According to r2SCAN, O vacancy in the vicinity of the a-InGaZnO4/a-SiO2 interface (3.1 Å into the amorphous InGaZnO4 from interface 2) (remark: one site in one model; the glass itself may hold the carrier; a lower structure may be missing; the same calculation in HSE06 missed its lab check) has a (+2/0) charge transition level above the VBM of amorphous InGaZnO4 of 1.46 eV. According to HISS, an O vacancy with added N near the interface of amorphous Al2O3 on amorphous InGaZnO4 (1.4 Å into the amorphous Al2O3 from interface 2) (remark: one site in one model; a metastable level in HSE06; includes a wider rearrangement of the stack; the same calculation in HSE06 missed its lab check) has a (+3/+2) charge transition level above the VBM of amorphous InGaZnO4 of 2.26 eV.